- amorphous SiO2 with one OH group to six Si (modelled as Si36O75H6), reaction Si-OH + H2S → Si-SH + H2O of one molecule with one Si-OH bond, at one 1.61 Å bond picked for a low transition state, with the attacked Si bonded to 4 O, and the leaving O to 1 H and 1 Si at an angle of 125° to the bond: PBE0-D3(BJ) on r2SCAN+rVV10 geometries (remark: the glass is a bond-switching model; the highest of 2 saddles) theoretical zone-center band gap of the transition-state supercell 5.81 eV